We ran HSE on Be2Zn5S7 (R3m) and found that its calculated VBM–CBM gap is 3.69 eV.
We ran GGA-PBEsol on Mg5BeSSe5 (R3) and found that its elastic stiffness constant C13 is 37.65 GPa, its elastic stiffness constant C33 is 74.72 GPa, its elastic stiffness constant C44 is 16.91 GPa, its Poisson's ratio (Hill) is 0.346, its v_L (polycrystal) is 4.856 km/s and its polycrystalline shear wave velocity is 2.355 km/s.
When Na2UF8 (I4/mmm) is calculated with GGA-PBEsol, the calculated VBM–CBM gap is 2.79 eV.
We ran r2SCAN+D3(BJ)-ATM on C2N2S2Se (Pnma) (+2.4% biaxial strain in the (001) plane) and found that its m_e* is 0.81 m0.
When Hg2SiTe4 (I-42m) is calculated with SG4, the elastic stiffness constant C13 is 20.75 GPa, the elastic stiffness constant C33 is 30.39 GPa, the elastic stiffness constant C44 is 19.28 GPa, the Poisson's ratio (Hill) is 0.284, the v_L (polycrystal) is 2.450 km/s and the polycrystalline shear wave velocity is 1.345 km/s.
When CdB2O4 (I4/m) (-1.2% uniaxial strain along [001]) is calculated with GW (G0W0 from r2SCAN), the calculated smallest direct gap is 5.903 eV.
We ran GGA-PBEsol on Nb4W5 (I4/mmm) (+3.6% [110] uniaxial strain) and found that its D(E) averaged from about 0.2 eV below to about 0.2 eV above E_F is 0.563 states/eV per atom, its strain-induced change in total energy is 14.44 meV/atom and its uniaxial stress σ (positive in tension) is 7.879 GPa.
We ran r²SCAN on MgIrRuCoC (Pmmm) and found that its bulk modulus B_0 is 239 GPa.